First-principles data

Crystal	Space group	Case	Functional	Result
(0 0 1) ZrVP surface	Pnma	11.7 Å film	GGA-PBEsol	average nearest-neighbour interatomic distance 2.483 Å; geometric slab thickness excluding atomic radii 10.29 Å; min. internuclear distance 2.395 Å
VNbAs2Br2	Cm	atomically thin sheet, 2 layers	PBE+D3(BJ)	average nearest-neighbour interatomic distance 2.533 Å; thickness excluding van der Waals radii 9.764 Å; average interlayer distance d 6.327 Å
(1 0 0) ordered In0.5Ga0.5As surface	Pmn21	8.3 Å film	GGA-PBEsol	average nearest-neighbour interatomic distance 2.488 Å; geometric slab thickness excluding atomic radii 6.936 Å; min. internuclear distance 2.431 Å
(10-10) Ru surface	-	11.7 Å film	GGA-PBEsol	average nearest-neighbour interatomic distance 2.608 Å; geometric slab thickness excluding atomic radii 9.879 Å; min. internuclear distance 2.592 Å
(11-20) Hg2PBr surface	R3m	8.7 Å film	GGA-PBE	average nearest-neighbour interatomic distance 2.478 Å; geometric slab thickness excluding atomic radii 7.308 Å; min. internuclear distance 2.395 Å
B2 ScAg	Pm-3m	(110) surface, 7.2 Å film	GGA-PBEsol	average nearest-neighbour interatomic distance 2.859 Å; geometric slab thickness excluding atomic radii 4.769 Å; min. internuclear distance 2.796 Å
AgAlCl4	C2/m	sheet, 2 layers	PBE+D3(BJ)	average nearest-neighbour interatomic distance 2.387 Å; thickness excluding van der Waals radii 8.426 Å; average interlayer distance d 5.669 Å
(11-20) Cu2InAlSe4 surface	P-3m1	7.9 Å film	GGA-PBE	average nearest-neighbour interatomic distance 2.375 Å; geometric slab thickness excluding atomic radii 8.087 Å; min. internuclear distance 2.301 Å
(1 0 0) MnP-type NiGe surface	-	5.3 Å film	GGA-PBEsol	average nearest-neighbour interatomic distance 2.328 Å; geometric slab thickness excluding atomic radii 4.752 Å; min. internuclear distance 2.294 Å
(11-20) TiNbC2 surface	R-3m	9.3 Å film	GGA-PBEsol	average nearest-neighbour interatomic distance 2.116 Å; geometric slab thickness excluding atomic radii 7.706 Å; min. internuclear distance 2.030 Å
(1 0 0) Co2HfSi2 surface	I4/mmm	7.5 Å film	GGA-PBE	average nearest-neighbour interatomic distance 2.338 Å; geometric slab thickness excluding atomic radii 5.913 Å; min. internuclear distance 2.200 Å
(1 1 0) PtNiCu2 surface	Pmm2	4.2 Å film	GGA-PBEsol	average nearest-neighbour interatomic distance 2.512 Å; geometric slab thickness excluding atomic radii 2.161 Å; min. internuclear distance 2.462 Å
(0 1 0) Ba2AlSb surface	Amm2	7.9 Å film	GGA-PBE	average nearest-neighbour interatomic distance 3.170 Å; geometric slab thickness excluding atomic radii 5.096 Å; min. internuclear distance 2.798 Å
PdAs2	-	(001) thin film, about 9 Å thick, with P for the outermost As	GGA-PBEsol	average nearest-neighbour interatomic distance 2.329 Å; thickness excluding van der Waals radii 5.906 Å; substituent–host NN distance in the slab 2.280 Å
(11-20) CdZn2O3 surface	P3m1	6.7 Å film	GGA-PBE	average nearest-neighbour interatomic distance 1.965 Å; geometric slab thickness excluding atomic radii 5.559 Å; min. internuclear distance 1.877 Å
1T-TaS2	-	atomically thin sheet, 1 layer	r2SCAN+D3(BJ)	average nearest-neighbour interatomic distance 2.468 Å; thickness excluding van der Waals radii 3.031 Å; lattice parameter a 3.374 Å
(1 1 1) vacancy-ordered double perovskite Rb2TiCl6 surface	Fm-3m	17.1 Å film	GGA-PBEsol	average nearest-neighbour interatomic distance 2.583 Å; geometric slab thickness excluding atomic radii 14.21 Å; min. internuclear distance 2.325 Å
NbN	-	(11-20) thin film, about 9 Å thick, with Hf for the outermost Nb	GGA-PBEsol	average nearest-neighbour interatomic distance 2.152 Å; thickness excluding van der Waals radii 7.304 Å; substituent–host NN distance in the slab 2.064 Å
(3 1 1) Rh surface	-	11.4 Å film	GGA-PBEsol	average nearest-neighbour interatomic distance 2.612 Å; geometric slab thickness excluding atomic radii 9.974 Å; min. internuclear distance 2.587 Å
W2Mo	I4/mmm	(001) surface, 4.7 Å film	GGA-PBEsol	average nearest-neighbour interatomic distance 2.646 Å; geometric slab thickness excluding atomic radii 2.868 Å; min. internuclear distance 2.646 Å
GaAlO3	R3m	(11-20) surface, 10.8 Å film	GGA-PBEsol	average nearest-neighbour interatomic distance 1.849 Å; geometric slab thickness excluding atomic radii 10.55 Å; min. internuclear distance 1.704 Å
(1 0 0) Sr2HfRuO6 surface	I4/m	11.2 Å film	GGA-PBEsol	average nearest-neighbour interatomic distance 2.064 Å; geometric slab thickness excluding atomic radii 10.53 Å; min. internuclear distance 1.817 Å
(1 1 0) tetragonal WSi2 surface	-	9.1 Å film	GGA-PBE	average nearest-neighbour interatomic distance 2.535 Å; geometric slab thickness excluding atomic radii 6.969 Å; min. internuclear distance 2.509 Å
(1 1 0) Ti2AgZn surface	P4/mmm	6.0 Å film	GGA-PBEsol	average nearest-neighbour interatomic distance 2.708 Å; geometric slab thickness excluding atomic radii 4.001 Å; min. internuclear distance 2.667 Å
(1 0 0) ordered In0.8Ga0.2As surface	Imm2	6.5 Å film	GGA-PBE	average nearest-neighbour interatomic distance 2.597 Å; geometric slab thickness excluding atomic radii 4.899 Å; min. internuclear distance 2.458 Å
GeSiCSn	P3m1	(11-20) surface, 5.6 Å film	GGA-PBEsol	average nearest-neighbour interatomic distance 2.049 Å; geometric slab thickness excluding atomic radii 4.682 Å; min. internuclear distance 1.773 Å
(11-20) WTiN2 surface	P-3m1	8.6 Å film	GGA-PBE	average nearest-neighbour interatomic distance 2.074 Å; geometric slab thickness excluding atomic radii 7.024 Å; min. internuclear distance 2.030 Å
(11-20) InAlNSb surface	R3m	3.9 Å film	GGA-PBE	average nearest-neighbour interatomic distance 2.087 Å; geometric slab thickness excluding atomic radii 3.212 Å; min. internuclear distance 1.804 Å
ordered In0.5Ga0.5Se	P63mc	atomically thin sheet, 3 layers	PBE+D3(BJ)	average nearest-neighbour interatomic distance 2.571 Å; thickness excluding van der Waals radii 21.51 Å; average interlayer distance d 8.194 Å
BaCdAsF	P4/nmm	(100) surface, 4.4 Å film	r²SCAN	average nearest-neighbour interatomic distance 2.587 Å; min. internuclear distance 2.530 Å
(11-20) SrBi2O6 surface	P-31m	11.1 Å film	r²SCAN	average nearest-neighbour interatomic distance 2.113 Å; geometric slab thickness excluding atomic radii 10.35 Å; min. internuclear distance 1.956 Å
(0 1 0) ordered W0.5Mo0.5 surface	Cmmm	13.4 Å film	GGA-PBEsol	average nearest-neighbour interatomic distance 2.671 Å; geometric slab thickness excluding atomic radii 10.98 Å; min. internuclear distance 2.638 Å